When the exchange reaction TiHF₃(g) + BH₃(g) → TiH₂F₂(g) + BH₂F(g) is calculated with collision-limit rate theory on r2SCAN-D4//ωB97X-D3(BJ) (remark: not checked against measurements; no saddle was found, and the real rate may be far lower; the pair may be trapped as a complex), the common logarithm of an upper bound on the second-order rate coefficient in cm³ molecule⁻¹ s⁻¹ at 100 °C in the infinite-pressure limit is -19.4, the common logarithm of an upper bound on the second-order rate coefficient in cm³ molecule⁻¹ s⁻¹ at 200 °C in the infinite-pressure limit is -17.0, the common logarithm of an upper bound on the second-order rate coefficient in cm³ molecule⁻¹ s⁻¹ at 300 °C in the infinite-pressure limit is -15.5 and the common logarithm of an upper bound on the second-order rate coefficient in cm³ molecule⁻¹ s⁻¹ at 400 °C in the infinite-pressure limit is -14.4.
When an O atom (bonded to 1 Ga and 2 Zn at 1.82 to 1.92 Å) in amorphous 2:1:3 indium-gallium-zinc oxide (undefected host, quenched structure no. 7) is calculated with LAK on r2SCAN geometries (remark: such values missed their lab check; a learned potential made the glass), the oxygen-17 quadrupolar coupling C_Q is -2.98 MHz.
When the band of the rock of CH3 bonded to Si (mixed with the antisymmetric Si-C stretch of CH3 bonded to Si; the lower in wavenumber of 2 such; 2 modes per cell) at the reacting site after the step O-H* + SiMe3(NMe2) → O-SiMe3* + HNMe2 on hydroxylated hexagonal La₂O₃(0001) surface with 10.0 OH/nm² (cell covering 1.2 square nanometres) is calculated with DFT-PBEsol (remark: not checked against measurements; one of several forms of this termination; the product may have lower forms), the surface-normal component of the infrared intensity per cell is 0.6 km/mol.
We ran LAK on r2SCAN geometries on MgZnO2 (Pmc21) with Mo on 3.12% of the Zn sites (6.6×10²⁰ cm⁻³) (ordered alloy, periodic array of neutral dopants, at the undoped r2SCAN lattice, site symmetry 1, no spin-orbit coupling) (remark: not checked against measurements; another form is close in energy, and other methods may prefer it) and found that its calculated mean energy of the lowest majority-channel dopant-induced gap band relative to the valence-band maximum is 1.53 eV, its calculated onset of the lowest majority-spin impurity band in the gap relative to E_VBM is 1.43 eV, its calculated top of the lowest impurity band in the majority-spin channel in the band gap, measured from the valence band maximum is 1.63 eV, its occupancy of the lowest majority-spin impurity band in the band gap is 100 %, its PDOS weight on Mo of the lowest majority-spin in-gap impurity state is 77 % and its fraction on the neighbours of Mo of the lowest majority-spin impurity band in the gap is 16 %.
When the band of the umbrella of CH3 bonded to C (mixed with the scissor of CH2 bonded to C and two Ru; 2 modes per cell) at the reacting site after the step ZnEt2 → ZnEt* + Et* on p(2×2)-O on Ru(0001) at a quarter monolayer in hcp hollows (cell covering 1.0 square nanometres) is calculated with DFT-PBEsol (remark: such values missed their lab check in r2SCAN+rVV10; the product may have lower forms), the intensity-weighted mean harmonic frequency is 1338 cm-1.
We ran ωB97M-V//r2SCAN+rVV10 on the reaction Mg* + 2 F* + C2H6(g) → Mg vacancy + MgF(C2H5)(g) + HF(g) at a top Mg atom (originally bonded to 5 F) on MgF₂(110) facet (simulation cell with a 1.58 nm² cross-section parallel to the surface) (remark: r2SCAN+rVV10 missed its lab check on which materials etch) and found that its net reaction energy per atom removed is 8.08 eV.
When a subsurface N interstitial in RuAl(110) (Al/Ru termination) (1.3 × 10¹⁴ N atoms/cm², most stable position in the 2.15–4.3 Å depth range) is calculated with rev-vdW-DF2, the N local vibrational mode (LVM) frequency, lowest of three, host frozen is 488 cm-1, the wavenumber ν̃ of the second highest of three localised nitrogen vibrations in a static lattice is 491 cm-1 and the frozen-host frequency of the hardest of the three vibrational modes of the nitrogen atom is 708 cm-1.
We ran r2SCAN+rVV10 on the etch step (*Ge)(*Si)(*SiF)GeF + H(g) → (*Ge)(*SiF)GeHF + *Si• (H• breaking the Ge-Si back bond, from the Ge side) on F-covered Si₀.₅Ge₀.₅(100) surface (2×1, 1 F on each dimer atom) (at a site with one Ge that starts bonded to F at 1.75, Si at 2.40, Si at 2.47 and Ge at 2.44 Å, whose 2.40 Å bond breaks, 1.22 nm² cell) (remark: its k-points omit Γ, so the gap may be too wide; one random arrangement of the alloy) and found that its slab valence band maximum (VBM) including surface states, relative to vacuum, before reaction is -7.05 eV and its energy of the lowest unoccupied state of the initial slab, referenced to vacuum is -5.64 eV.